Calculated properties

| crystal | space group | theory | net magnetic moment μ [μB/atom] |
|---|---|---|---|
| Ta3MnFe2 | P4/mmm, no. 123 | r²SCAN | 0.32 |
| Gd3FeO6 | Cmc21, no. 36 | GGA-PBE | 1.60 |
| Si5As3H | P21/m, no. 11 | r2SCAN+rVV10 | 0.00 |
| double perovskite Pb2MgTeO6 | R-3, no. 148 | GGA-PBE | 0.00 |
| CeB3N4 | P-62c, no. 190 | GGA-PBE | 0.00 |
| Sc2CO | R-3m, no. 166 | r²SCAN | 0.00 |
| Ba4Mn3NbO12 | R-3m | r²SCAN | 0.00 |
| SrCdSb2 | Pnma, no. 62 | r2SCAN+rVV10 | 0.00 |